First-principles data

a-In-Ga-O (cation ratio In:Ga = 2:1), In atom (bonded to 6 O at 2.09 to 2.25 Å), melt-quench model no. 6, without defects / DFT-r2SCAN (remark: such values missed their lab check, which had only other elements; a learned potential made the glass) / ¹¹⁵In quadrupole coupling C_Q (eQV_zz/h) -208 MHz / EFG asymmetry parameter η 0.63
amorphous In-Zn oxide (In:Zn = 5:1), In atom (bonded to 6 O at 2.08 to 2.26 Å), defect-free, quenched sample 7 / DFT-r2SCAN (remark: such values missed their lab check, which had only other elements; a learned potential made the glass) / ¹¹⁵In quadrupole coupling C_Q (eQV_zz/h) -160 MHz / EFG asymmetry parameter η 0.39
glassy In2O3, In atom (bonded to 6 O at 2.09 to 2.43 Å), melt-quench model no. 5, without defects / DFT-r2SCAN (remark: such values missed their lab check, which had only other elements; a learned potential made the glass) / ¹¹⁵In quadrupole coupling C_Q (eQV_zz/h) -208 MHz / EFG asymmetry parameter η 0.42
a-In-Zn-O (cation ratio In:Zn = 1:1), In atom (bonded to 5 O at 2.08 to 2.34 Å), melt-quench model no. 7, without defects / HSE06 on r2SCAN geometries (remark: such values missed their lab check, which had only other elements; a learned potential made the glass) / ¹¹⁵In quadrupole coupling C_Q (eQV_zz/h) -186 MHz
a-In-Ga-O (cation ratio In:Ga = 3:1), In atom (bonded to 4 O; 3.88 Å from the defect) at interstitial H (charge +1; as a hydroxyl; nearest metals Ga at 2.5 Å, In at 2.6 Å, In at 2.9 Å, In at 3.0 Å and In at 3.1 Å) / DFT-r2SCAN (remark: such values missed their lab check, which had only other elements; a learned potential made the glass) / ¹¹⁵In quadrupole coupling C_Q (eQV_zz/h) -248 MHz / EFG asymmetry parameter η 0.22
a-In-Zn-O (cation ratio In:Zn = 1:2), In atom (bonded to 5 O; to 6 O without the defect; 2.38 Å from the defect) at an O vacancy (charge 0; the missing O was bonded to 3 In and 2 Zn; nearest metals Zn at 1.6 Å, In at 1.9 Å, In at 2.4 Å, Zn at 2.4 Å and In at 2.7 Å) / HSE06 on r2SCAN geometries (remark: such values missed their lab check, which had only other elements; a learned potential made the glass; includes a lasting rearrangement of the glass; the sign means little, as η is near 1) / ¹¹⁵In quadrupole coupling C_Q (eQV_zz/h) 234 MHz
amorphous In-Ga-Zn oxide (In:Ga:Zn = 10:1:1), In atom (bonded to 5 O; to 6 O without the defect; 2.12 Å from the defect) at an O vacancy (charge 0; the missing O was bonded to 4 In; nearest metals In at 1.4 Å, In at 2.1 Å, In at 2.2 Å, In at 2.5 Å and In at 3.8 Å) / HSE06 on r2SCAN geometries (remark: such values missed their lab check, which had only other elements; a learned potential made the glass; it may ionize in a larger cell; the sign means little, as η is near 1) / ¹¹⁵In quadrupole coupling C_Q (eQV_zz/h) -157 MHz
amorphous In-Ga-Zn oxide (In:Ga:Zn = 5:1:3), In atom (with a share of the trapped electrons; neighbours O at 2.14, 2.26, 2.28, 2.34 and 2.39 Å; nearest metal In at 2.86 Å; 2.01 Å from the defect) at an O vacancy holding one H (charge -1; as H on metal; the missing O was bonded to 3 In and 1 Zn; nearest metals In at 2.0 Å, In at 2.0 Å, Zn at 2.3 Å, In at 2.5 Å and In at 3.7 Å) / HSE06 on r2SCAN geometries (remark: such values missed their lab check, which had only other elements; a learned potential made the glass; it may ionize in a larger cell; metals trap two of the electrons, and in HSE06 such forms are almost never as stable as charge +1) / ¹¹⁵In quadrupole coupling C_Q (eQV_zz/h) -252 MHz / EFG asymmetry parameter η 0.36
amorphous In-Ga-Zn-O (In:Ga:Zn = 1:3:2), In atom (bonded to 5 O at 2.02 to 2.59 Å), melt-quench model no. 6, without defects / HSE06 on r2SCAN geometries (remark: such values missed their lab check, which had only other elements; a learned potential made the glass) / ¹¹⁵In quadrupole coupling C_Q (eQV_zz/h) -252 MHz
amorphous In-Ga-Zn oxide (In:Ga:Zn = 3:1:2), In atom (bonded to 6 O; 3.83 Å from the defect) at an O vacancy holding one H (charge -1; as H on metal; the missing O was bonded to 1 In and 2 Zn; nearest metals Zn at 1.8 Å, In at 1.9 Å, Zn at 1.9 Å, In at 3.1 Å and Ga at 3.5 Å) / HSE06 on r2SCAN geometries (remark: such values missed their lab check, which had only other elements; a learned potential made the glass; it may ionize in a larger cell; metals trap two of the electrons, and in HSE06 such forms are almost never as stable as charge +1) / ¹¹⁵In quadrupole coupling C_Q (eQV_zz/h) -210 MHz
low-density amorphous structure of InGaZnO4 at 5.24 grams per cubic centimetre, In atom (bonded to 5 O; 3.56 Å from the defect) at an O vacancy with one H 4.2 Å away (charge -1; as H on metal; the missing O was bonded to 2 In and 1 Zn; the metals nearest to the vacant site are In at 1.6 Å, In at 1.8 Å, Zn at 2.2 Å, Zn at 2.6 Å and In at 3.4 Å) / DFT-r2SCAN (remark: such values missed their lab check, which had only other elements; a learned potential made the glass; metals trap two of the electrons, and in HSE06 such forms are almost never as stable as charge +1) / ¹¹⁵In quadrupole coupling C_Q (eQV_zz/h) -398 MHz / EFG asymmetry parameter η 0.40
a-In-Ga-O (cation ratio In:Ga = 1:5), In atom (bonded to 6 O at 2.13 to 2.32 Å), melt-quench model no. 8, without defects / HSE06 on r2SCAN geometries (remark: such values missed their lab check, which had only other elements; a learned potential made the glass) / ¹¹⁵In quadrupole coupling C_Q (eQV_zz/h) -146 MHz
amorphous In-Ga-Zn oxide (In:Ga:Zn = 2:1:3), In atom (bonded to 6 O at 2.08 to 2.40 Å), defect-free, quenched sample 6 / DFT-r2SCAN (remark: such values missed their lab check, which had only other elements; a learned potential made the glass) / ¹¹⁵In quadrupole coupling C_Q (eQV_zz/h) 180 MHz / EFG asymmetry parameter η 0.88
a-In-Ga-O (cation ratio In:Ga = 1:1), In atom (bonded to 5 O at 2.04 to 2.27 Å), melt-quench model no. 5, without defects / HSE06 on r2SCAN geometries (remark: such values missed their lab check, which had only other elements; a learned potential made the glass; the sign means little, as η is near 1) / ¹¹⁵In quadrupole coupling C_Q (eQV_zz/h) -108 MHz
amorphous In-Ga-Zn-O (In:Ga:Zn = 3:2:1), In atom (with a share of the trapped electrons; neighbours O at 2.14, 2.19, 2.20 and 2.29 Å; nearest metal Ga at 2.58 Å; 1.57 Å from the defect) at an O vacancy (charge 0; the missing O was bonded to 1 In, 2 Ga and 1 Zn; nearest metals In at 1.6 Å, Ga at 1.6 Å, Ga at 2.7 Å, Zn at 3.1 Å and Ga at 3.2 Å) / DFT-r2SCAN (remark: such values missed their lab check, which had only other elements; a learned potential made the glass; the structure isn't a minimum in HSE06) / ¹¹⁵In quadrupole coupling C_Q (eQV_zz/h) -157 MHz / EFG asymmetry parameter η 0.51
amorphous In-Ga-Zn-O (In:Ga:Zn = 2:1:2), In atom (bonded to 6 O at 2.10 to 2.24 Å), melt-quench model no. 5, without defects / HSE06 on r2SCAN geometries (remark: such values missed their lab check, which had only other elements; a learned potential made the glass) / ¹¹⁵In quadrupole coupling C_Q (eQV_zz/h) 142 MHz
a-In-Zn-O (cation ratio In:Zn = 2:1), In atom (bonded to 5 O at 2.09 to 2.32 Å), melt-quench model no. 3, without defects / DFT-r2SCAN (remark: such values missed their lab check, which had only other elements; a learned potential made the glass) / ¹¹⁵In quadrupole coupling C_Q (eQV_zz/h) 433 MHz / EFG asymmetry parameter η 0.10
a-In-Ga-O (cation ratio In:Ga = 1:2), In atom (bonded to 6 O; 3.90 Å from the defect) at an O vacancy holding one H (charge -1; as H on metal; the missing O was bonded to 3 Ga; nearest metals Ga at 1.6 Å, In at 2.2 Å, Ga at 2.3 Å, Ga at 2.9 Å and Ga at 3.4 Å) / HSE06 on r2SCAN geometries (remark: such values missed their lab check, which had only other elements; a learned potential made the glass; metals trap two of the electrons, and in HSE06 such forms are almost never as stable as charge +1) / ¹¹⁵In quadrupole coupling C_Q (eQV_zz/h) -149 MHz
amorphous In-Ga-Zn oxide (In:Ga:Zn = 2:3:1), In atom (bonded to 6 O; 3.80 Å from the defect) at an O vacancy with one H 5.5 Å away (charge +1; as H on metal; the missing O was bonded to 1 In and 2 Ga; the metals nearest to the vacant site are Ga at 1.8 Å, Ga at 2.1 Å, In at 2.3 Å, Ga at 2.8 Å and Ga at 3.3 Å) / LAK on r2SCAN geometries (remark: such values missed their lab check, which had only other elements; a learned potential made the glass) / ¹¹⁵In quadrupole coupling C_Q (eQV_zz/h) 92 MHz
amorphous In-Ga-Zn-O (In:Ga:Zn = 4:1:1), In atom (neighbours O at 2.11, 2.14, 2.15, 2.27 and 2.35 Å; H at 1.93 Å; nearest metal In at 3.19 Å; 1.93 Å from the defect) at an O vacancy holding one H (charge +1; as H on metal; the missing O was bonded to 4 In; nearest metals In at 2.1 Å, In at 2.2 Å, In at 2.3 Å, In at 2.8 Å and In at 3.8 Å) / DFT-r2SCAN (remark: such values missed their lab check, which had only other elements; a learned potential made the glass) / ¹¹⁵In quadrupole coupling C_Q (eQV_zz/h) 240 MHz / EFG asymmetry parameter η 0.45
amorphous In-Ga-Zn oxide (In:Ga:Zn = 3:1:1), In atom (bonded to 5 O; 2.39 Å from the defect) at interstitial H (charge +1; as a hydroxyl; nearest metals In at 2.4 Å, Zn at 2.6 Å, In at 2.6 Å, In at 2.9 Å and Ga at 3.0 Å) / DFT-r2SCAN (remark: such values missed their lab check, which had only other elements; a learned potential made the glass) / ¹¹⁵In quadrupole coupling C_Q (eQV_zz/h) 224 MHz / EFG asymmetry parameter η 0.28
amorphous In-Ga-Zn-O (In:Ga:Zn = 1:1:2), In atom (bonded to 5 O; 3.66 Å from the defect) at an O vacancy (charge +2; the missing O was bonded to 4 Zn; nearest metals Zn at 1.9 Å, Zn at 2.2 Å, Zn at 2.4 Å, Zn at 2.7 Å and Zn at 2.9 Å) / HSE06 on r2SCAN geometries (remark: such values missed their lab check, which had only other elements; a learned potential made the glass) / ¹¹⁵In quadrupole coupling C_Q (eQV_zz/h) 221 MHz
amorphous In-Ga-Zn-O (In:Ga:Zn = 1:4:1), In atom (bonded to 5 O; 3.57 Å from the defect) at interstitial H (charge -1; as H on metal; nearest metals In at 1.8 Å, In at 3.0 Å, Ga at 3.1 Å, Ga at 3.2 Å and Ga at 3.2 Å) / DFT-r2SCAN (remark: such values missed their lab check, which had only other elements; a learned potential made the glass; usually not the lowest form at this charge; includes a lasting rearrangement of the glass) / ¹¹⁵In quadrupole coupling C_Q (eQV_zz/h) 233 MHz / EFG asymmetry parameter η 0.70